Task: estimate the r2SCAN+rVV10 result for MeOH adsorbed on chlorinated monoclinic HfO2(-111), with 2.3 terminal Cl and 6.9 bridging Cl per nm² (not dissociated, surface concentration 0.76E14 cm-2).
Answer: shortest bond from adsorbate O to surface Hf 2.46 angstrom, shortest O-H···Cl hydrogen bond length, from adsorbate H to acceptor Cl 2.21 angstrom, maximum adsorption-induced O–H bond length change 0.019 angstrom, maximum adsorption-induced C–O bond length change 0.017 angstrom and maximum adsorption-induced C–H bond length change -0.008 angstrom